KAuH2 in R-3m, no. 166 was studied in DFT (r2SCAN), where its harmonic mean of the directional hole effective masses equals 0.835 mₑ.
BaSrW2O8 in I-4 was studied in DFT-PBEsol, where its enthalpy of formation equals -2.70 eV atom⁻¹.